r2SCAN+rVV10 predicts that an F atom (bonded to Si of the surface; one of 3 alike) of reacted ClF3 (split into Cl (on Si) and 3 × F (on Si)) on Si0.5Ge0.5(100)-(2×1), with one Cl on each dimer atom (coverage 0.82 per nm²) (remark: one random arrangement of the alloy; other products may be lower) has a bond length F-Si (to the surface) of 1.59 Å and a height above the adsorbate-free surface's top heavy atom of -0.3 Å.